DFT results

Calculations on a Cl atom (bonded to Zr) of intact adsorbed ZrCl4 on amorphous HfO2 with a surface fluorine density of 6.7 nm⁻² (coverage 0.84 × 10¹⁴ cm⁻²) with PBEsol ΔSCF on r²SCAN+rVV10 geometries (remark: not checked against measurements; one small patch, and a learned potential made the glass; the surface is metastable, as it has a lower form; a bond of the surface opens) yield a Cl 2p3/2 core-electron binding energy shift (ΔCEBE) relative to Cl bound to Zr in an isolated ZrCl4 molecule of -1.29 eV.